{"compound": "Ag2NiSn", "space_group": "P4/nmm", "system": "-3% biaxial strain in the (001) plane", "method": "GGA-PBEsol", "strain normal to the (001) plane [%]": 5.530}
{"compound": "Si5C4Ge", "space_group": "I-4", "system": "+0.5% biaxial strain in the (001) plane", "method": "GGA-PBE", "strain normal to the (001) plane [%]": -0.330}
{"compound": "BST50", "space_group": "P4/mmm", "system": "+1.5% biaxial strain in the (001) plane", "method": "GGA-PBEsol", "strain normal to the (001) plane [%]": -0.916}
{"compound": "Co4Ge7Hf4", "space_group": "I4/mmm", "system": "+1% biaxial strain in the (001) plane", "method": "GGA-PBE", "strain normal to the (001) plane [%]": -0.501}